{"compound": "WHfO4", "space_group": "Cmmm", "system": "-1% biaxial strain in the (001) plane", "method": "BLYP", "D(E) averaged from about 0.2 eV below to about 0.2 eV above E_F [states/eV per atom]": 0.828, "E_strain [meV/atom]": 2.587, "mean in-plane normal stress in the tension-positive convention [GPa]": -3.106}
{"compound": "MoTiC2", "space_group": "R-3m", "system": "on the lattice of VMoC2", "method": "PBEsol", "mean NN distance [angstrom]": 2.109, "⟨d⟩ from the Ti site to its 6 NNs [angstrom]": 2.102}
{"compound": "ilmenite-type LiNbO3", "space_group": "R-3", "method": "PW91", "computed electronic band gap [eV]": 3.99, "experimental value": "LiNbO3 (R3c): optical gap = 3.79 eV"}
{"compound": "Pb2Hg2SeTe3", "space_group": "Cm", "system": "+2.4% uniaxial strain along [010], other dimensions held", "method": "HSE06@PBE", "computed direct band gap [eV]": 1.077}
{"compound": "Cd2SnTe3", "space_group": "I4/mmm", "method": "r2SCAN", "remark": "doubtful: it includes the strain energy of another functional's geometry", "formation enthalpy [eV atom⁻¹]": -0.35}
{"compound": "MoNbSe3Te", "space_group": "P3m1", "system": "+2% biaxial strain in the (0001) plane", "method": "r2SCAN+D3(BJ)", "E_strain [meV/atom]": 9.742, "mean in-plane normal stress in the tension-positive convention [GPa]": 3.572}
{"compound": "YGaAl6O12", "space_group": "P1", "method": "PBE", "V/N [Å³ per atom]": 10.7}
{"compound": "ZnK4AsP", "space_group": "R3m", "system": "-1.5% uniaxial strain along [11-20]", "method": "MACE-MPA-0 (machine-learned potential)", "V/N [Å³ per atom]": 35.4}